{"formula": "trigonal La₂PdAl₆", "sg": "P3̄m1", "xc": "PBEsol", "frequency of the lowest Γ-point optical mode (negative values denote imaginary frequencies) [cm^-1]": 77.71}
{"formula": "Y4HfN5", "sg": "I4/m", "xc": "PBEsol", "frequency of the lowest Γ-point optical mode (negative values denote imaginary frequencies) [cm^-1]": 62.55}